Simulation summary

r2SCAN+rVV10 predicts that Al(Mo) in alpha-MoTe₂ (sublattice concentration 1/8) (remark: doubtful: the moment doesn't fit the electron count, so bands are partly filled on this k-mesh) has a total spin moment ms of the cell of 2.75 μ_B and a maximum spin magnetic moment on a single atom of 0.706 μ_B.
r²SCAN gives Al substituting for Ga in Pt2NiGa (P4/mmm) (1 in 8) (remark: doubtful: the cells may be in different spin or electronic states, so their differences needn't come from the stated change) a total spin moment ms of the cell of 7.143 μ_B.
r2SCAN+rVV10 predicts that V(Te)[0] (next to 2 Hf and 1 Zr) in HfZrSe₃Te (Pm, No. 6) (supercell size: 24 atoms) (remark: doubtful: the moment doesn't fit the electron count, so bands are partly filled on this k-mesh) has a total spin moment ms of the cell of 1.563 μ_B and a maximum spin magnetic moment on a single atom of 0.318 μ_B.
HSE06 predicts that a substitutional vanadium impurity at the gallium site (site 2 of 2) in gamma-GaSe (R3m, No. 160) (doped with 7.14% vanadium) has a total spin moment ms of the cell of 2 μ_B and a maximum spin magnetic moment on a single atom of 1.988 μ_B.
r2SCAN+D3(BJ) gives Ga substituting for Si in SiS2 (P21/c) (1 in 12) a total spin moment ms of the cell of 1 μ_B and a maximum spin magnetic moment on a single atom of 0.122 μ_B.
LDA predicts that Fe substituting for Al (site 1 of 2) in CaAl2O4 (P21/m) (1 in 8) has a total spin moment ms of the cell of 5 μ_B and a maximum spin magnetic moment on a single atom of 3.980 μ_B.
GGA-PBEsol predicts that H substituting for O (site 2 of 2) in PdSO4 (C2/c) (1 in 32) has a total spin moment ms of the cell of 1 μ_B and a maximum spin magnetic moment on a single atom of 0.368 μ_B.
GGA-PBEsol gives Zn(Al) in CsAlF₄ (P6̄2m, No. 189) (sublattice concentration 1/6) a total spin moment ms of the cell of 1 μ_B and a maximum spin magnetic moment on a single atom of 0.241 μ_B.
r²SCAN gives Cuᵢ[0] in FeTeO₃F (P2₁/c, No. 14) (supercell size: 48 atoms) (remark: not the ground state) a total spin moment ms of the cell of 39 μ_B and a maximum spin magnetic moment on a single atom of 4.047 μ_B.
r²SCAN gives v(Se)[0] in NiSe₂V₂O₁₀ (P1̄, No. 2) (supercell size: 30 atoms) a total spin moment ms of the cell of 2.001 μ_B and a maximum spin magnetic moment on a single atom of 1.205 μ_B.
r²SCAN gives Caᵢ[0] in Ca₅CoO₆ (C2/m, No. 12) (supercell size: 36 atoms) a total spin moment ms of the cell of 7 μ_B and a maximum spin magnetic moment on a single atom of 2.622 μ_B.
GGA-PBEsol gives B(Si) in AgAlSiO₄ (I4̄, No. 82) (sublattice concentration 1/5) a total spin moment ms of the cell of 1 μ_B and a maximum spin magnetic moment on a single atom of 0.134 μ_B.
TASK predicts that V(F)[0] in KLiRhF₆ (P312, No. 149) (supercell size: 27 atoms) has a total spin moment ms of the cell of 2 μ_B and a maximum spin magnetic moment on a single atom of 0.710 μ_B.
r2SCAN+rVV10 predicts that Mn substituting for Ti in Ruddlesden-Popper Sr2TiO4 (I4/mmm) (1 in 5) has a total spin moment ms of the cell of 3 μ_B.
r²SCAN predicts that Ga substituting for Sn (site 2 of 2) in SnTaO3 (C2) (1 in 6) (remark: doubtful: the moment doesn't fit the electron count, so bands are partly filled on this k-mesh) has a total spin moment ms of the cell of 0.778 μ_B and a maximum spin magnetic moment on a single atom of 0.034 μ_B.
r²SCAN gives V(Fe)[0] in CaFeOSe (Pnma, No. 62) (supercell size: 32 atoms) a total spin moment ms of the cell of 4 μ_B and a maximum spin magnetic moment on a single atom of 3.592 μ_B.
TASK predicts that a neutral In vacancy (site 2 of 8) in In8P5As3 (P3m1) (48-atom cell) (remark: doubtful: the moment doesn't fit the electron count, so bands are partly filled on this k-mesh) has a total spin moment ms of the cell of 2.013 μ_B and a maximum spin magnetic moment on a single atom of 0.365 μ_B.
r²SCAN predicts that Te(Cd)[0] (site 2 of 2) in BeCd₂Zn₅Te₈ (R3m, No. 160) (supercell size: 48 atoms) has a total spin moment ms of the cell of 2 μ_B and a maximum spin magnetic moment on a single atom of 0.681 μ_B.
LDA gives Sb substituting for Ti in MgZrTiO5 (Cmc21) (1 in 6) a total spin moment ms of the cell of 0.999 μ_B and a maximum spin magnetic moment on a single atom of 0.230 μ_B.
r2SCAN+D3(BJ)-ATM predicts that H(O) (next to 4 Al) in calcium titanate-type MgAl₂O₄ (sublattice concentration 1/40) has a total spin moment ms of the cell of 1 μ_B and a maximum spin magnetic moment on a single atom of 0.098 μ_B.
r2SCAN+D4 predicts that Te substituting for I in Sr4AuN2I (R-3m) (1 in 4) (remark: doubtful) has a total spin moment ms of the cell of 0.987 μ_B and a maximum spin magnetic moment on a single atom of 0.295 μ_B.
DD-PBE0 predicts that Br(O) in rock-salt CaO (Fm3̄m, No. 225) (sublattice concentration 1/16) (remark: doubtful) has a total spin moment ms of the cell of 0.250 μ_B and a maximum spin magnetic moment on a single atom of 0.011 μ_B.
optB88-vdW gives Cr(Si) (site 3 of 3) in 6H-SiC (P6₃mc, No. 186) (sublattice concentration 1/24) a total spin moment ms of the cell of 2.003 μ_B and a maximum spin magnetic moment on a single atom of 1.909 μ_B.
GGA-PBEsol predicts that Ta(Zn) in chalcopyrite ZnGeAs₂ (I4̄2d, No. 122) (sublattice concentration 1/8) (remark: doubtful: the moment doesn't fit the electron count, so bands are partly filled on this k-mesh) has a total spin moment ms of the cell of 1.305 μ_B and a maximum spin magnetic moment on a single atom of 0.580 μ_B.